compound & symmetry & case & method & result \\
\hline
V$_{2}$MoSi & P4$_{2}$/mmc & Cr-for-vanadium substitution, substitution level 1/16 & DFT-r2SCAN & cell parameter a 4.703 Å; unit-cell parameter c 4.830 Å; mean dopant-site bond length (CN = 14) 2.750 Å; atomic volume change ΔΩ/Ω$_{0}$ -0.469 % \\
La$_{2}$Se$_{2}$HF & P$\bar{6}$m2 & Sc-for-La substitution (next to 3 H), substitution level 1/8 & DFT-r2SCAN & cell parameter a 4.136 Å; unit-cell parameter c 8.108 Å; mean dopant-site bond length (CN = 3) 2.119 Å; atomic volume change ΔΩ/Ω$_{0}$ -2.688 % \\
FeAl3Si2 & Pbcn & As substituting for Si, 1 in 8 & DFT-r2SCAN & cell parameter a 6.038 Å; b-axis lattice constant 6.030 Å; unit-cell parameter c 9.463 Å; mean dopant-site bond length (CN = 9) 2.672 Å; atomic volume change ΔΩ/Ω$_{0}$ 0.955 % \\
MgCd$_{3}$Hg$_{3}$Te$_{7}$ & Cm & S-for-Te substitution (site 2 of 7), substitution level 1/21 & DFT-r2SCAN & cell parameter a 7.995 Å; b-axis lattice constant 4.615 Å; unit-cell parameter c 26.41 Å; mean dopant-site bond length (CN = 4) 2.617 Å; atomic volume change ΔΩ/Ω$_{0}$ -1.428 % \\
rhombohedral BiFeO3 & R3c & Pt substituting for Bi, 1 in 8 & DFT-r2SCAN & cell parameter a 5.531 Å; unit-cell parameter c 13.86 Å; mean dopant-site bond length (CN = 6) 2.159 Å \\
Nb$_{6}$Mo$_{5}$Mn & Immm & - & DFT-r2SCAN & cell parameter a 4.521 Å; b-axis lattice constant 6.396 Å; unit-cell parameter c 13.54 Å \\
YAu$_{8}$Al$_{2}$ & C2/m & Zr-for-Y substitution, substitution level 1/4 & DFT-r2SCAN & cell parameter a 13.93 Å; b-axis lattice constant 4.277 Å; unit-cell parameter c 7.500 Å; mean dopant-site bond length (CN = 14) 3.124 Å; atomic volume change ΔΩ/Ω$_{0}$ -0.949 % \\
ZnCN$_{2}$ & C2 & Ca-for-Zn substitution, substitution level 1/8 & DFT-r2SCAN & cell parameter a 10.42 Å; b-axis lattice constant 8.864 Å; unit-cell parameter c 5.475 Å; mean dopant-site bond length (CN = 4) 2.336 Å; atomic volume change ΔΩ/Ω$_{0}$ 3.154 % \\
A15 Nb$_{3}$Si & - & Mn-for-Si substitution, 25% Mn substitution & DFT-r2SCAN & cell parameter a 5.091 Å; mean dopant-site bond length (CN = 12) 2.853 Å; atomic volume change ΔΩ/Ω$_{0}$ -0.427 % \\
KLiZnO$_{2}$ & C2/m & Bi-for-Zn substitution, substitution level 1/6 & DFT-r2SCAN & cell parameter a 11.11 Å; b-axis lattice constant 3.371 Å; unit-cell parameter c 8.345 Å; mean dopant-site bond length (CN = 4) 2.405 Å; atomic volume change ΔΩ/Ω$_{0}$ 7.430 % \\
K2NiF4-type Ca$_{2}$SiO$_{4}$ & I4/mmm & Y-for-Ca substitution, substitution level 1/10 & DFT-r2SCAN & cell parameter a 3.558 Å; unit-cell parameter c 11.70 Å; mean dopant-site bond length (CN = 9) 2.457 Å; atomic volume change ΔΩ/Ω$_{0}$ 0.036 % \\
Ti6ZnBi & P-6m2 & Sb substituting for Bi, 1 in 6 & DFT-r2SCAN & cell parameter a 5.815 Å; unit-cell parameter c 4.738 Å; mean dopant-site bond length (CN = 12) 2.880 Å; atomic volume change ΔΩ/Ω$_{0}$ -0.442 % \\